Q: What does r2SCAN+rVV10 on rescaled r2SCAN geometries give for Ar trapped at a vacancy of Mo in Mo3Al in Pm-3n (Ar next to 6 Mo and 4 Al) (remark: not checked against measurements)?
A: The vacancy trapping energy of interstitial argon neglecting zero-point energy (positive when trapping is favorable) is 6.75 eV and the trapping energy of interstitial argon at the vacancy (positive if trapping is favourable, including r2SCAN zero-point energy) is 6.77 eV.

Q: What does r²SCAN give for the V_Al–Ar complex in tetragonal titanium monoaluminide in P4/mmm (Ar coordinated by 4 Ti and 4 Al) (remark: not checked against measurements; run without spin, though r2SCAN would give the crystal moments)?
A: The vacancy trapping energy of interstitial argon neglecting zero-point energy (positive when trapping is favorable) is 4.64 eV and the interstitial Ar–vacancy binding energy including zero-point energy (positive = attractive) is 4.66 eV.